[r2SCAN+rVV10] ZrAg2Te3 (#11): nearest neighbours (Zr–Te) = 2.74 Å, nearest neighbours (Ag–Te) = 2.78 Å
[r2SCAN+rVV10] KCl5 (Cm): nearest neighbours (Cl–Cl) = 2.04 Å, nearest neighbours (K–Cl) = 3.09 Å
[DFT (r2SCAN)] CaPd2As2 (I4/mmm): nearest neighbours (As–As) = 2.45 Å, nearest neighbours (Pd–As) = 2.53 Å, nearest neighbours (Ca–As) = 3.28 Å
[DFT (r2SCAN)] Ir6Sr4O19 (#197): nearest neighbours (Ir–O) = 1.92 Å, nearest neighbours (Sr–O) = 2.39 Å
[r2SCAN+rVV10] Sr3Cu2O4I2 (I4/mmm): nearest neighbours (Cu–O) = 1.98 Å, nearest neighbours (Sr–O) = 2.57 Å, nearest neighbours (Sr–I) = 3.31 Å
[DFT (r2SCAN)] Fe2Y2O7 (#227): nearest neighbours (Fe–O) = 1.93 Å, nearest neighbours (Y–O) = 2.16 Å
[r2SCAN+U+rVV10] V3NaBr8 (#166): nearest neighbours (V–Br) = 2.60 Å, nearest neighbours (Na–Br) = 2.79 Å
[DFT (r2SCAN)] tetragonal strontium zirconium oxide: nearest neighbours (Zr–O) = 2.09 Å, nearest neighbours (Sr–O) = 2.61 Å
[DFT (r2SCAN)] strontium dialuminate (#15): nearest neighbours (Al–O) = 1.72 Å, nearest neighbours (Sr–O) = 2.53 Å
[r2SCAN+rVV10] ZnCaAsCl (#166): nearest neighbours (Zn–As) = 2.50 Å, nearest neighbours (Ca–Cl) = 2.74 Å
[r2SCAN+rVV10] silicon diarsenide (#12): nearest neighbours (Si–As) = 2.38 Å
[DFT (r2SCAN)] BaCoS2 (P-1): nearest neighbours (Co–S) = 2.28 Å, nearest neighbours (Ba–S) = 3.12 Å